DFT results

rev-vdW-DF2 run on parallel WSi2N4 bilayer halfway between AbBcBbA BcCaCcB and AbBcBbA CaAbAaC stacking, 4 GPa pressure applied perpendicular to the layers, first letter is the lowest site, anion sites in capitals (remark: not checked against measurements) finished: energy (enthalpy) relative to AbBcBbA BcCaCcB stacking = 25.67 meV per unit cell, vertical distance between the nearest atomic planes of adjacent layers = 2.796 Å